formula	system	functional	remark	result
SiH2N(CH3)2* decomposition to N(CH3)2* + SiH2* on an Ni-terminated δ-Ni2Si(100) slab with axes labelled so that b < a < c	-	optB88-vdW//rev-vdW-DF2	not checked against measurements	ΔE of reaction with adsorbates at infinite separation 0.51 eV
Ge(100)-(2×1) with two H per dimer, one on each dimer atom	reaction Ge-H* + SiH4 → Ge-SiH3* + H2, 1.28 nm² supercell	ωB97M-V//r2SCAN+rVV10	not checked against measurements; other bonds change too	reaction energy from the separated reactants to the adsorbed products -0.28 eV; energy of the separated products relative to the separated reactants -0.23 eV; ΔE_des (gaseous product) 0.04 eV
the reaction BHN(CH3)2* → N(CH3)2* + BH* on Mo(321)	-	rev-vdW-DF2	not checked against measurements	ΔE of reaction with adsorbates at infinite separation -0.25 eV
the reaction SiClN(CH3)2* → N(CH3)2* + SiCl* on Ni/Si-terminated NiSi(111)	-	r2SCAN+rVV10//rev-vdW-DF2	not checked against measurements; the surface itself rearranges	ΔE of reaction with adsorbates at infinite separation -0.30 eV